LuGdCaO$_4$ [#62] was studied in r²SCAN, where its shear modulus μ equals 71 GPa and its tensile modulus equals 182 GPa.
Ga$_2$Zr$_6$Sc$_3$Ge$_6$Te [#62] was studied in r2SCAN+rVV10, where its shear modulus μ equals 58 GPa and its tensile modulus equals 149 GPa.